Simulation summary

Within MACE-MPA-0 (machine-learned potential), plutonium (space group Fddd, No. 70) (remark: without LO-TO splitting) is found to have a top zone-centre optical mode of 160 cm⁻¹. sodium scandium titanium oxide (Na2ScTiO4) (space group P2/m, No. 10) (+0.8% (001) biaxial strain) was studied in GGA-PBEsol, where its magnetization M equals 0.12 μB per atom. Within r2SCAN+D3(BJ), Hf2Pt2S3Se5 (space group P3m1, No. 156) is found to have a hole conductivity effective mass (directional harmonic mean) of 1.470 m_e. lead zinc tin telluride (PbZn2SnTe4) (space group Pmmm, No. 47) was studied in GGA-PBEsol, where its E_f equals -0.16 eV atom⁻¹. Within HSE12s, AsGa2In2Sb3 (space group R-3m, No. 166) is found to have a calculated electronic band gap of 0.00 eV. Ti2VSSe5 (space group P3m1) was studied in DFT-LDA, where its mean density of states in a window of roughly ±0.2 eV centred on E_F equals 0.405 states/eV per atom, its spin polarization P close to the Fermi level equals 32.04 % and its maximum spin magnetic moment on a single atom equals 1.065 μB. Xe (space group P63/mmc) was studied in DD-r2SCANH, where its Im(ñ) at 589 nm equals 0.000. Within r²SCAN, Mg4La4Al3CdIn4 (space group P-43m) is found to have a K_0 of 50 GPa.